Calculated properties

We ran DFT (PBEsol) on CaCu2Te2 (P-3m1) and found that its mh* (harmonic average over directions) is 0.211 m_e.

When antiperovskite Mg3NSb (at 6 GPa) is calculated with r2SCAN meta-GGA, the lattice parameter a is 4.253 Å, the calculated density is 4.505 g/cm^3, the average nearest-neighbor distance ⟨dNN⟩ is 2.303 Å, the shortest bond length from Sb to its first coordination sphere is 3.007 Å, the largest Sb–ligand distance in the first coordination shell is 3.007 Å and the change in cell volume is -5.877 %.